Computed values

a-SiO2 (4.1 OH/nm²), reaction O-H* + O-Al(OiPr)2* → (O)2Al(OiPr)* + iPrOH (later ligand exchange; following O-H* + Al(OiPr)3 → O-Al(OiPr)2* + iPrOH; the grafted Al is bonded to one O and one OH of the surface), slab area 1.45 nm² per cell / r2SCAN+rVV10 (remark: one patch of a glass that a learned potential made) / vacuum-aligned highest occupied eigenvalue of the slab in the final state without any gas-phase product: -7.07 eV / lowest unoccupied orbital energy of the slab on the vacuum scale after the step, once any gaseous product has left: -1.79 eV / outward dipole moment change Δμ per cell after the reaction step, relative to the surface before it, excluding any gas-phase product: 0.04 e Å